DFT results

KSn$_{2}$Br$_{5}$ (I4/mcm) by r²SCAN+rVV10 → heat of formation -1.14 eV/atom
MgHgCd$_{2}$Te$_{4}$ (I$\bar{4}$) by r²SCAN+rVV10 → heat of formation -0.55 eV/atom
V3Fe4Ga (R-3m) by DFT-r2SCAN → heat of formation -0.10 eV/atom
ThNiSn (F-43m) by r²SCAN+rVV10 → heat of formation -0.73 eV/atom
HfTi$_{2}$N$_{4}$ (Cmcm) by DFT-r2SCAN → heat of formation -1.74 eV/atom
zircon-type NbBO$_{4}$ by r²SCAN+rVV10 → heat of formation -2.86 eV/atom
Ba2MgZr3O9 (P4/mmm) by r²SCAN+rVV10 → heat of formation -3.37 eV/atom
Co$_{14}$Cu (P4$_{2}$/mnm) by DFT-r2SCAN → heat of formation 0.09 eV/atom
RbSmS$_{2}$ (R$\bar{3}$m) by r²SCAN+rVV10 → heat of formation -2.16 eV/atom
Ga$_{2}$AlAsTe$_{3}$ (Cm) by DFT-r2SCAN → heat of formation -0.44 eV/atom
TaNbSe (P4/nmm) by r²SCAN+rVV10 → heat of formation -0.62 eV/atom
Ni$_{5}$Al$_{6}$ (P$\bar{3}$m1) by DFT-r2SCAN → heat of formation -0.64 eV/atom
URh3B (Pm-3m, no. 221) by DFT-r2SCAN → heat of formation -0.69 eV/atom
BaHfN2 (P4/nmm) by r²SCAN+rVV10 → heat of formation -1.64 eV/atom
K$_{3}$In$_{4}$Bi$_{4}$ (Immm) by r²SCAN+rVV10 → heat of formation -0.31 eV/atom
CaGaP (Pnma) by DFT-r2SCAN → heat of formation -0.94 eV/atom
weberite-type Ag$_{2}$NiCrF$_{7}$ (Imma) by r²SCAN+U → heat of formation -2.18 eV/atom
Cu$_{2}$CdSiSeS$_{3}$ (Cm) by DFT-r2SCAN → heat of formation -0.60 eV/atom
xanthiosite (Ni3(AsO4)2) (P21/c) by r²SCAN+U → heat of formation -1.41 eV/atom [measured: Ni3(AsO4)2 (phase not stated): formation enthalpy -1849.3 kJ/mol (298.15 K)]
Ag$_{16}$SnSi$_{7}$S$_{24}$ (P1) by r²SCANh → heat of formation -0.48 eV/atom
ε-Cu3Sn (Pmmn) by DFT-r2SCAN → heat of formation 0.03 eV/atom [measured: formation enthalpy -32.8 kJ/mol (orthorhombic Cu3Ti type)]
LiCu$_{8}$Al$_{27}$As$_{18}$Se$_{18}$ (P$\bar{4}$m2) by r²SCANh → heat of formation -0.75 eV/atom
PrNiGa (Pnma) by DFT-r2SCAN → heat of formation -0.56 eV/atom
NdPd2Ge (Pnma, no. 62) by DFT-r2SCAN → heat of formation -0.91 eV/atom